DFT results

Task: estimate the DFT (r2SCAN) result for monoclinic GaRuO4 (space group #14).
Answer: electrons per atom (filled shells, Ga 4s) 0.5, band centre from the valence band top (filled shells, Ga 4s) -6.45 eV, electrons per atom (filled shells, Ga 4p) 0.7, band centre from the valence band top (filled shells, Ga 4p) -4.61 eV, electrons per atom (filled shells, Ru 4d) 5.5 and band centre from the valence band top (filled shells, Ru 4d) -4.27 eV

Q: What does DFT (r2SCAN) give for rhombohedral Li4Y3SbSe8 (space group #166)?
A: The electron mass (in the ab plane) is 0.57 m_e and the electron mass (along c) is 0.73 m_e.

Q: What does DFT (r2SCAN) give for Pd5Te6 (space group C2/m)?
A: The volume is 23.8 Å³ per atom.

Task: estimate the r2SCAN+rVV10 result for monoclinic C8H2CrN2O5 (space group #15).
Answer: energy above hull 537 meV/atom, cohesive energy 5.52 eV/atom and density 1.78 g/cm³